a free-standing (-111) film of 6 cation layers cut from monoclinic (P21/c) ZrO2, 2×1 cell, bare, doped with 2 Y for Zr and 1 O vacancy per 89 Å² cell, dopants in the middle layers; r2SCAN+rVV10 (remark: not checked against measurements); energy to dissolve bixbyite Y₂O₃ in the host and precipitate monoclinic ZrO₂ 0.752 eV per Y; unsigned change in vacuum-level step relative to the undoped film 0.14 eV